Simulation summary

Formula	Symmetry	Case	Theory	Lattice constant a [Å]	Lattice constant c [Å]	Mean distance from the doped site to its 6 nearest neighbours [Å]	Change in volume per atom [%]
Li2HfMoO6	No. 146	Nb(Mo), 1-in-4 replacement	DFT (PBE)	5.211	14.01	2.000	0.826